Calculated properties

PBEsol run on cubic InCuBa2 (Fm-3m) finished: volume per atom = 32.9 Å3/atom
optB86b-vdW run on NbF4 (I4/mmm) finished: density of states N(E) averaged over approximately EF ± 0.2 eV = 0.675 states/eV per atom
LDA run on tetragonal HgZnCu2Pt8 (I4/mmm) (remark: doubtful: it includes the strain energy of another functional's geometry) finished: formation energy from the elements = -0.11 eV/atom
PET-OMat-S (machine-learned potential) run on CuPt-ordered GaAs0.5Sb0.5 (R3m) finished: mean phonon thermal conductivity κph at a temperature of 300 K = 15.88 W m-1 K-1, lattice contribution to the thermal conductivity normal to the c axis at room temperature = 16.53 W m-1 K-1, phonon thermal conductivity along the c-axis at room temperature = 14.57 W m-1 K-1, Tr(κL)/3 at room temperature with zero isotopic mass variance = 16.15 W m-1 K-1
PBEsol run on MgCu2SiSe4 (I-42m) finished: direction-averaged hole mass mh (harmonic mean) = 0.312 mₑ, polycrystalline shear modulus in the Voigt-Reuss-Hill approximation = 24.20 GPa, modulus of elasticity (Hill average) = 64.90 GPa, elastic stiffness constant C11 = 90.74 GPa, elastic stiffness constant C12 = 61.68 GPa, elastic stiffness constant C13 = 56.59 GPa
optB88-vdW run on rhombohedral AcCsSeTe (R3m) finished: volume per atom = 41.9 Å3/atom
LDA run on tetragonal SnGeSeTe (P4mm) finished: formation energy from the elements = -0.24 eV/atom
PBEsol run on orthorhombic VMgO3 (Cmcm), uniaxially strained by -3% along [001] finished: maximum site-projected spin moment = 0.752 Bohr magnetons, E_strained − E_unstrained = 7.659 meV per atom, uniaxial normal stress (compression negative) = -5.903 GPa
WC run on hexagonal Nb2TiN3 (P63mc) finished: density of states N(E) averaged over approximately EF ± 0.4 eV = 0.599 states/eV per atom
r²SCAN run on Sc2AsTe (R-3m) finished: volume per atom = 22.9 Å3/atom
MACE-MPA-0 (machine-learned potential) run on orthorhombic PtCuPd4Fe2 (Cmmm), under an applied pressure of 12 GPa finished: lowest zone-center optical phonon frequency (negative if imaginary) = 54.44 cm-1
PBEsol run on cubic GaPd2Zr (Fm-3m) finished: lowest zone-center optical phonon frequency (negative if imaginary) = 76.14 cm-1